Task: estimate the transition-state theory on rev-vdW-DF2//r2SCAN+rVV10 result for the reaction [C5H7O2]* + Mo(CO)6 → [C5H7O2]Mo(CO)5* + CO at a full inhibitor layer of acetylacetone (enol) (bound by Hacac + NH2* → C5H7O2* + NH3; 3.4 per nm²), less one molecule per cell, on amorphous Si3N4 with 4.3 NH2 and 4.3 NH per nm² (1.16 nm² cell, gas at 10 Pa) (remark: not checked against measurements; an unconfirmed saddle; its edge-sharing tetrahedra may be unusually reactive; one patch of a glass that a learned potential made; the slab has a lower form; with estimated vibrations).
Answer: Arrhenius activation energy of the reaction from the adsorbed state (250 °C) 1.22 eV, log10 of the rate constant of the reaction from the adsorbed state in s⁻¹ (250 °C) 0.8, log10 of the reverse rate constant in s⁻¹ (250 °C) 5.8 and log10 of the reaction probability per collision (250 °C) -11.5

Task: estimate the transition-state theory on rev-vdW-DF2//r2SCAN+rVV10 result for the reaction O-H* + HfCp2Me2 → O-Hf(C5H5)2Me* + CH4 (HfCp2Me2 = bis(cyclopentadienyl)dimethylhafnium) at a full inhibitor layer of acetic acid (bound by AcOH + OH* → C2H3O2* + H2O; 3.4 per nm²), less one molecule per cell, on a-SiO2 slab with 4.1 surface OH per nm² (in-plane cell area 1.45 nm², pressure of the gas 10 Pa) (remark: not checked against measurements; one patch of a glass that a learned potential made; the slab has a lower form; with estimated vibrations).
Answer: Arrhenius activation energy of the reaction from the adsorbed state (250 °C) 0.60 eV, log10 of the rate constant of the reaction from the adsorbed state in s⁻¹ (250 °C) 6.4, log10 of the reverse rate constant in s⁻¹ (250 °C) -6.8 and log10 of the reaction probability per collision (250 °C) -5.8

Task: estimate the transition-state theory on r2SCAN+rVV10 result for the reaction Ru(EtCp)2 → C14H17Ru* + H* (by C-H scission; Ru(EtCp)2 = bis(ethylcyclopentadienyl)ruthenium) at a full inhibitor layer of ethanol (bound by EtOH → C2H5O* + ½ H2; 5.7 per nm²) on bare (0001) face of ruthenium (in-plane cell area 1.57 nm², pressure of the gas 10 Pa) (remark: not checked against measurements; the inhibitors move aside, over an unknown barrier; with estimated vibrations).
Answer: Arrhenius activation energy of the reaction from the adsorbed state (250 °C) 1.22 eV, log10 of the prefactor of the reaction from the adsorbed state in s⁻¹ (250 °C) 12.8, log10 of the rate constant of the reaction from the adsorbed state in s⁻¹ (250 °C) 1.1, log10 of the reverse rate constant in s⁻¹ (250 °C) 3.9 and log10 of the reaction probability per collision (250 °C) -11.9

Task: estimate the transition-state theory on optB88-vdW//r2SCAN+rVV10 result for the reaction O-H* + HfCl4 → O-HfCl3* + HCl at a full inhibitor layer of bis(dimethylamino)dimethylsilane (bound by SiMe2(NMe2)2 + H* → SiC4H12N* + C2H7N; 1.8 per nm²), less one molecule per cell, on amorphous Al2O3 with 7.2 OH per nm² (1.11 nm² cell, gas at 10 Pa) (remark: not checked against measurements; one patch of a glass that a learned potential made; the slab has a lower form; with estimated vibrations).
Answer: Arrhenius activation energy of the reaction from the adsorbed state (250 °C) 0.94 eV, log10 of the rate constant of the reaction from the adsorbed state in s⁻¹ (250 °C) 4.1, log10 of the reverse rate constant in s⁻¹ (250 °C) 11.8, Arrhenius activation energy of desorption of the gaseous product (250 °C) 0.19 eV, log10 of the rate constant of desorption of the gaseous product in s⁻¹ (250 °C) 12.7 and log10 of the reaction probability per collision (250 °C) 0.0

Q: What does transition-state theory on rev-vdW-DF2//r2SCAN+rVV10 give for the reaction Ta(NtBu)(NMe2)3 → Ta(NtBu)(NMe2)2* + NMe2* (Ta(NtBu)(NMe2)3 = (tert-butylimido)tris(dimethylamido)tantalum) at a full inhibitor layer of aniline (bound by aniline → C6H6N* + ½ H2; 2.0 per nm²), less one molecule per cell, on bare (110) face of tungsten (in-plane cell area 1.48 nm², pressure of the gas 10 Pa) (remark: not checked against measurements; an unconfirmed saddle; with estimated vibrations)?
A: The Arrhenius activation energy of the reaction from the adsorbed state (250 °C) is 0.23 eV, the log10 of the rate constant of the reaction from the adsorbed state in s⁻¹ (250 °C) is 10.9, the log10 of the reverse rate constant in s⁻¹ (250 °C) is 11.5 and the log10 of the forward rate per site in s⁻¹, ignoring the reverse reaction (250 °C) is 4.1.